SbSe2, sulfur substituting for selenium (S(Se)) (3-fold site) in a sheet, 1 out of 48 by r²SCAN => calculated max. energy gap near E_F 1.319 eV, calculated E_gap (HOMO-LUMO) 1.319 eV
SnPt3S8 (tin platinum sulfide) [P2/m], 2D sheet, 2-layer-thick film by r²SCAN => ionization potential (IP) 6.3 eV
intermetallic Ru3Pt [P63/mmc], silver substituting for ruthenium (Ag(Ru)), 1 out of 18 by HSE06 => electronic DOS in a window of about ±0.4 eV centered on the Fermi energy 0.787 states/eV per atom
MgY2N (magnesium yttrium nitride) [P63/mmc], neutral yttrium-on-magnesium antisite (Y(Mg)), periodic cell with 32 atoms by r²SCAN => electronic DOS in a window of about ±0.4 eV centered on the Fermi energy 0.840 states/eV per atom
intermetallic Ru3RhAl4 [I4/mmm], (100) facet, 8.4 Å thick layer by HSE06 => electronic DOS in a window of about ±0.2 eV centered on the Fermi energy 0.333 states/eV per atom
wolframite-type ScTaO4 [P2/c], Au substituting for Sc, 1 in 4 by r²SCAN => total spin magnetic moment of the cell 2 μ_B, largest on-site spin moment 0.940 μ_B
CdHg4S2Se3 [Imm2], (100) facet, 4.3 Å thick layer by PET-OMAD-S+D3(BJ) (machine-learned potential) => surface energy σ 0.4 J/m^2
intermetallic Fe4Al3 [I4/mmm] by PBEsol+DMFT => calculated band gap E_g 0.0 eV
CdPb4SSe3Te [Pm] by PBEsol => enthalpy of formation -0.5 eV atom⁻¹
ZrTiSn [I4/mmm], (100) surface, 7.9 Å film by PBEsol => surface energy σ 2.0 J/m^2
HfRu3C (hafnium ruthenium carbide) [Pm-3m], neutral hafnium-on-ruthenium antisite (Hf(Ru)), 40 atoms per supercell, pure elements as reference by TM (remark: doubtful: it includes the strain energy of another functional's geometry) => defect formation energy 1.0 eV
InGa3Al3N7 (indium gallium aluminum nitride) [R3m], neutral aluminum-site vacancy (V(Al)) (site 1 of 3), 42 atoms per supercell, pure elements as reference by r2SCAN+rVV10 => defect formation energy 9.1 eV
AsGaSZn [R3m], (11-20) facet, 13.7 Å thick layer by r2SCAN+D3(BJ) => electron affinity χ 3.7 eV
Hg2Se2Te5Zn5 [P1], gallium substituting for mercury (Ga(Hg)) (next to 4 Te), 1 out of 4 by PBEsol+D3(BJ) (remark: doubtful: it includes the strain energy of another functional's geometry) => substitution energy 0.3 eV
Zn2HfO4 (zinc hafnium oxide) [C2/m], antimony substituting for zinc (Sb(Zn)), 1 out of 10 by SevenNet-0 (machine-learned potential) => substitution energy 2.1 eV
intermetallic Sn6GaBi [P4/mmm] by r²SCAN => electronic DOS in a window of about ±0.4 eV centered on the Fermi energy 0.548 states/eV per atom
GeP [R-3m], sheet, 4 layers by HSE06+D3(BJ) => ionization potential (IP) 5.2 eV
Fr2LiAlF6 [P-3m1], neutral F interstitial, 30-atom cell by r2SCAN+D4 => total spin magnetic moment of the cell 1 μ_B, largest on-site spin moment 0.626 μ_B
SnC (tin carbide) [R-3m], (11-20) facet, 5.3 Å thick layer by LDA => calculated band gap E_g 0.0 eV
intermetallic HfMoFe4 [F-43m], scandium substituting for hafnium (Sc(Hf)), 1 out of 4 by PBEsol => substitution energy 0.4 eV
Mn3FeIr12 [Im-3m] by SevenNet-0 (machine-learned potential) => bulk modulus 276 GPa
Sc2Ir3Rh3B4 (scandium iridium rhodium boride) [P2/m], iron substituting for rhodium (Fe(Rh)) (site 1 of 3), 1 out of 6 by PBEsol => substitution energy 0.4 eV
intermetallic Hf3RhCu2Al3 [P31m], neutral aluminum-on-copper antisite (Al(Cu)), 54 atoms per supercell, pure elements as reference by MACE-MPA-0 (machine-learned potential) => defect formation energy 0.0 eV
Li2MgIn [Fm-3m], (110) surface, 14.1 Å film by r2SCAN+SOC (remark: doubtful: it includes the strain energy of another functional's geometry) => surface energy σ 0.7 J/m^2